* c-boron nitride, substitutional magnesium impurity at the boron site, charge 0, spin 1/2, about C3v symmetry, nucleus: B with 4 N at 1.50 to 1.59 Å, 3.23 Å from the atom with the most spin, mean of 6 alike: DD-PBE0 on HSE06 geometries a_iso(¹¹B) -1.82 MHz, axial part b of the boron-11 hyperfine tensor (where A∥ = a + 2b) 0.37 MHz, atomic spin population (Voronoi partitioning) -0.001 electrons